{"formula": "polar Pca2₁ HfO2 containing Nd on 6.25% of cation sites together with compensating O-site vacancies on 1.56% of O sites", "case": "epitaxially strained to the (111) plane of the polar phase at +2% biaxial strain, in its own lowest-energy orientation, single Hf30Nd2O63 SQS", "xc": "HSE06 on r2SCAN+rVV10 geometries", "remark": "not checked against measurements", "energy relative to the polar orthorhombic Pca2_1 film [meV per formula unit]": 0.0}
{"formula": "monoclinic (P21/c) HfO2 with Ca on 6.25% of the cation sites and compensating vacancies on 3.12% of the O sites", "case": "clamped to the polar phase's (111) plane at +2% biaxial strain, in its own lowest orientation, one quasi-random Hf30Ca2O62 cell", "xc": "DFT-r2SCAN", "remark": "not checked against measurements", "energy relative to the polar orthorhombic Pca2_1 film [meV per formula unit]": -1.2}
{"formula": "monoclinic (P21/c) HfO2 with Lu on 6.25% of the cation sites and compensating vacancies on 1.56% of the O sites", "case": "clamped to the polar phase's (001) plane at 0% biaxial strain, in its own lowest orientation, one quasi-random Hf30Lu2O63 cell", "xc": "DFT-r2SCAN", "remark": "not checked against measurements", "energy relative to the polar orthorhombic Pca2_1 film [meV per formula unit]": -46.5}
{"formula": "Al-substituted m-phase HfO2 (P21/c) with an Al cation fraction of 12.5% and a compensating O-vacancy fraction of 3.12%", "case": "epitaxially strained to the (111) plane of the polar phase at -2% biaxial strain, in its own lowest-energy orientation, single Hf28Al4O62 SQS", "xc": "DFT-r2SCAN", "remark": "not checked against measurements; a more distorted form of the stress-free polar phase is lower", "energy relative to the polar orthorhombic Pca2_1 film [meV per formula unit]": -67.9}